DFT results

With PET-MAD-S 1.6 (machine-learned potential), we obtain for ZrTi2MoN4 in R3m, No. 160 (+3.6% biaxial strain in the (10-10) plane) a volume of 10.7 Å³ per atom.
With GGA-PBEsol, we obtain for SrHfI2 in P-3m1 a volume of 27.9 Å³ per atom.